First-principles data

- tetragonal SiS₂, ε_[100] = +1%, uniaxial: r2SCAN min. optical phonon freq. at Γ (imag. as negative) 123.2 cm⁻¹
- Ba2ScO3F (P4/nmm): SevenNet-l3i5+D3(BJ) (machine-learned potential) min. optical phonon freq. at Γ (imag. as negative) 43.57 cm⁻¹
- TiNH (F4̄3m), using the ZrNH cell parameters: HSE06 min. optical phonon freq. at Γ (imag. as negative) -279.0 cm⁻¹
- Rh₂Ni₃ (I4/mmm): r2SCAN min. optical phonon freq. at Γ (imag. as negative) 103.0 cm⁻¹